Calculated properties

Within SevenNet-0 (machine-learned potential), GeO2 (space group C2/m) (+1% uniaxial strain along [001]) is found to have a strain energy per atom of 0.159 meV per atom and a stress along the uniaxial loading direction (positive for tension) of 0.239 GPa.
SrCa3Po4 (space group Pm-3m) (+0.5% biaxial strain in the (110) plane) was studied in PET-MAD-S 1.6 (machine-learned potential), where its strain energy per atom equals 0.381 meV per atom and its average in-plane normal stress (+ tensile, − compressive) equals 0.353 GPa.
rhombohedral Ba3ZnSe4 (space group R-3c, rhombohedral) (+0.8% uniaxial deformation along [0001]) was studied in SevenNet-0+D3(BJ) (machine-learned potential), where its strain energy per atom equals 0.309 meV per atom and its stress along the uniaxial loading direction (positive for tension) equals 0.375 GPa.
Within N12, rhombohedral CsLaSTe (space group R3m, rhombohedral) (biaxial ε_∥ = -3.6%, (0001) plane) is found to have a strain energy per atom of 20.09 meV per atom and an average in-plane normal stress (+ tensile, − compressive) of -2.387 GPa.
Within LDA, α-plumbous oxide (space group P4/nmm, tetragonal) (uniaxial strain ∥ [110]: +2%, transverse dimensions constant) is found to have a strain energy per atom of 3.433 meV per atom and a stress along the uniaxial loading direction (positive for tension) of 2.885 GPa.
Within CHGNet 0.3.0 (machine-learned potential), Sc2C (space group P-3m1) (-2.25% biaxial strain in the (0001) plane, other dimensions held) is found to have a strain energy per atom of 10.27 meV per atom and an average in-plane normal stress (+ tensile, − compressive) of -4.261 GPa.
Within PET-OMAD-S (machine-learned potential), hexagonal RbGeBi (space group P63mc, hexagonal) (+1.8% shear deformation between [1-100] and [0001]) is found to have a strain energy per atom of 0.402 meV per atom and a shear stress σ_s of 0.197 GPa.
Within MACE-MPA-0 (machine-learned potential), trigonal Hf2CoCu3Al2 (space group P3m1, trigonal) (-1.6% uniaxial deformation along [11-20]) is found to have a strain energy per atom of 2.164 meV per atom and a stress along the uniaxial loading direction (positive for tension) of -2.844 GPa.